DFT results

With r2SCAN, we obtain for Pt2Ge3 in R-3c an average Bader volume of Pt of 21.7 Å³ and an average Bader volume of Ge of 16.9 Å³.

With r2SCAN, we obtain for BaAu2Sn4 in P4_2/mnm an average Bader volume of Ba of 27.4 Å³, an average Bader volume of Au of 27.8 Å³ and an average Bader volume of Sn of 25.7 Å³.

With r2SCAN+rVV10, we obtain for Tl2AgPaS4 in P2/m an average Bader volume of Tl of 28.3 Å³, an average Bader volume of Ag of 18.6 Å³, an average Bader volume of Pa of 18.9 Å³ and an average Bader volume of S of 25.7 Å³.

Calculations on Y8GeAs3Te4 in R-3m with r2SCAN+rVV10 yield an average Bader volume of Y of 16.3 Å³, an average Bader volume of Ge of 35.0 Å³, an average Bader volume of As of 34.3 Å³ and an average Bader volume of Te of 40.0 Å³.

With r2SCAN+U+rVV10, we obtain for InCrF3 in C2/m an average Bader volume of In of 25.1 Å³, an average Bader volume of Cr of 11.0 Å³ and an average Bader volume of F of 13.5 Å³.

With r2SCAN+U, we obtain for Fr4NpO5 in I4 an average Bader volume of Fr of 38.6 Å³, an average Bader volume of Np of 16.9 Å³ and an average Bader volume of O of 17.2 Å³.

With r2SCAN+rVV10, we obtain for C10H14B2CdCl4N2O4 in P-1 an average Bader volume of N of 12.7 Å³, an average Bader volume of H of 3.9 Å³, an average Bader volume of Cd of 15.7 Å³, an average Bader volume of B of 2.0 Å³, an average Bader volume of C of 10.8 Å³ and an average Bader volume of O of 18.2 Å³.

With r2SCAN+rVV10, we obtain for CsRb5H6 in C2/m an average Bader volume of Cs of 41.8 Å³, an average Bader volume of Rb of 31.9 Å³ and an average Bader volume of H of 20.7 Å³.

Calculations on MnTe2O5 in P4_2/nbc with r2SCAN+U yield an average Bader volume of Mn of 10.0 Å³, an average Bader volume of Te of 20.9 Å³ and an average Bader volume of O of 14.2 Å³.

With r2SCAN, we obtain for Cd2InPaO6 in R3 an average Bader volume of Cd of 15.2 Å³, an average Bader volume of In of 11.7 Å³, an average Bader volume of Pa of 15.6 Å³ and an average Bader volume of O of 13.6 Å³.

With r2SCAN+rVV10, we obtain for Sn5S2I6 in C2/m an average Bader volume of Sn of 25.1 Å³, an average Bader volume of S of 25.9 Å³ and an average Bader volume of I of 44.3 Å³.

Calculations on cubic Laves phase titanium diberyllide with r2SCAN yield an average Bader volume of Ti of 11.6 Å³ and an average Bader volume of Be of 10.8 Å³.

Calculations on La2Zn3Ga5 in Ibam with r2SCAN yield an average Bader volume of La of 23.0 Å³, an average Bader volume of Zn of 17.3 Å³ and an average Bader volume of Ga of 19.7 Å³.

With r2SCAN, we obtain for CaNi5In7 in Imm2 an average Bader volume of Ca of 13.6 Å³, an average Bader volume of Ni of 14.9 Å³ and an average Bader volume of In of 20.1 Å³.

Calculations on ReCl6 in R-3 with r2SCAN+rVV10 yield an average Bader volume of Re of 11.7 Å³ and an average Bader volume of Cl of 25.7 Å³.

With r2SCAN+rVV10, we obtain for Y4BiAsTe2 in P2/m an average Bader volume of Y of 16.9 Å³, an average Bader volume of Bi of 41.8 Å³, an average Bader volume of As of 35.5 Å³ and an average Bader volume of Te of 41.3 Å³.

Calculations on BaSrMnS3 in Pnma with r2SCAN+rVV10 yield an average Bader volume of Ba of 26.5 Å³, an average Bader volume of Sr of 18.8 Å³, an average Bader volume of Mn of 13.3 Å³ and an average Bader volume of S of 31.1 Å³.

Calculations on In4SbTe3 in I4/mmm with r2SCAN+rVV10 yield an average Bader volume of In of 22.7 Å³, an average Bader volume of Sb of 34.2 Å³ and an average Bader volume of Te of 35.8 Å³.

Calculations on Sc4Hf3O12 in P-1 with r2SCAN yield an average Bader volume of Sc of 8.5 Å³, an average Bader volume of Hf of 10.0 Å³ and an average Bader volume of O of 13.1 Å³.

With r2SCAN, we obtain for HfCo4In in F-43m an average Bader volume of Hf of 13.5 Å³, an average Bader volume of Co of 13.1 Å³ and an average Bader volume of In of 17.0 Å³.

Calculations on Y2Ni3PdGe4 in P-4m2 with r2SCAN yield an average Bader volume of Y of 15.1 Å³, an average Bader volume of Ni of 14.6 Å³, an average Bader volume of Pd of 18.9 Å³ and an average Bader volume of Ge of 17.5 Å³.

With r2SCAN, we obtain for Ca3Cu3Ga8 in C2/m an average Bader volume of Ca of 13.3 Å³, an average Bader volume of Cu of 17.5 Å³ and an average Bader volume of Ga of 19.8 Å³.

With r2SCAN, we obtain for La2RhPd2 in Amm2 an average Bader volume of La of 21.6 Å³, an average Bader volume of Rh of 21.8 Å³ and an average Bader volume of Pd of 24.4 Å³.

Calculations on Sc3Ti4 in P6_3/m with r2SCAN yield an average Bader volume of Sc of 16.0 Å³ and an average Bader volume of Ti of 23.4 Å³.

With r2SCAN+rVV10, we obtain for Ca2Pd3Bi4 in I4/mmm an average Bader volume of Ca of 15.2 Å³, an average Bader volume of Pd of 23.3 Å³ and an average Bader volume of Bi of 31.2 Å³.

With r2SCAN, we obtain for GdMgIn in P-62m an average Bader volume of Gd of 22.1 Å³, an average Bader volume of Mg of 9.0 Å³ and an average Bader volume of In of 46.8 Å³.

Calculations on SrLuAuSe3 in P21/m with r2SCAN+rVV10 yield an average Bader volume of Sr of 18.9 Å³, an average Bader volume of Lu of 14.1 Å³, an average Bader volume of Au of 22.1 Å³ and an average Bader volume of Se of 31.2 Å³.

With r2SCAN, we obtain for Ti3NbB4 in Amm2 an average Bader volume of Ti of 9.6 Å³, an average Bader volume of Nb of 14.1 Å³ and an average Bader volume of B of 10.9 Å³.

Calculations on SrMg5Pd2 in Immm with r2SCAN yield an average Bader volume of Sr of 22.0 Å³, an average Bader volume of Mg of 11.7 Å³ and an average Bader volume of Pd of 51.4 Å³.

Calculations on CuNiCo4S8 in F-43m with r2SCAN yield an average Bader volume of Cu of 12.9 Å³, an average Bader volume of Ni of 12.6 Å³, an average Bader volume of Co of 9.0 Å³ and an average Bader volume of S of 18.2 Å³.

With r2SCAN+U+rVV10, we obtain for Sn2VF8 in C2/m an average Bader volume of Sn of 21.1 Å³, an average Bader volume of V of 6.5 Å³ and an average Bader volume of F of 14.4 Å³.

Calculations on NiIrAsO6 in P-31c with r2SCAN+U yield an average Bader volume of Ni of 9.2 Å³, an average Bader volume of Ir of 11.3 Å³, an average Bader volume of As of 6.0 Å³ and an average Bader volume of O of 11.0 Å³.